compound	functional	energy referenced to the starting point [eV]
Si: the Si(001) surface with 1 Cl, 2 F and 1 H added, structure b639f7	PBEsol	-2.78